DFT results

Tb₂Pd₂Pb (space group P4/mbm)
functional: r2SCAN
compression modulus: 91 GPa

Ga₂AlN₃ (space group Cmc2₁), C substituting for N (C_N)
functional: r2SCAN+rVV10, against HSE06's band edges
donor level below the CBM: 3.38 eV
acceptor ionisation energy (E_A − E_V): 1.23 eV
distance of the deepest charge transition level from the closer band edge: 1.23 eV
acceptor-related emission peak energy: 2.23 eV
classical capture barrier: 2.52 eV

HfGe₅₃(331) surface (space group F4̄3m)
functional: r2SCAN
remark: may be polar
specific surface energy: 1.1 J m⁻²

BaSiSe₂S (space group Pnma)
functional: HSE06
calculated electronic band gap: 2.8 eV

La₂PbBi (space group Pmmn)
functional: r2SCAN+rVV10
net magnetization: 0.0 Bohr magnetons per atom

Ti₃Ru₆AlSi₂ (space group Fddd)
functional: r2SCAN
modulus of rigidity: 128 GPa
Young's modulus E: 329 GPa

LuB₃C₃ (space group P6₃/mcm)
functional: r2SCAN
cell volume per atom: 11 A^3/atom

Rb₂S (space group P6₃/mmc)
functional: HSE06+D3
calculated electronic band gap: 3.0 eV